First-principles data

- gas-phase ligand exchange between CoCl₂ and SiH₂I₂ to form CoClI and SiH₂ClI: transition-state theory with Eckart tunneling on ωB97M-V//ωB97X-D3(BJ) (remark: not checked against measurements) log10 of the rate constant in cm³ molecule⁻¹ s⁻¹ (100 °C, high-pressure limit) -16.6, log10 of the rate constant in cm³ molecule⁻¹ s⁻¹ (200 °C, high-pressure limit) -16.0, log10 of the rate constant in cm³ molecule⁻¹ s⁻¹ (300 °C, high-pressure limit) -15.7, log10 of the rate constant in cm³ molecule⁻¹ s⁻¹ (400 °C, high-pressure limit) -15.4